- HfWV2O8 [Cmmm], spins alternating (010) planes: PBE density of states within about 0.4 eV of the Fermi level 0.548 states/eV per atom, largest spin moment on one atom 1.608 μB, energy relative to the ferromagnetic start 36.13 meV per V atom
- HfTiN2 [P-6m2]: SevenNet-l3i5 (machine-learned potential) lowest optical phonon at the zone centre (negative if imaginary) 163.7 cm⁻¹